Computed values

Q: What does PBE give for an ultrathin sheet of MoSeTe (remark: doubtful)?
A: The electron affinity is 4.22 eV.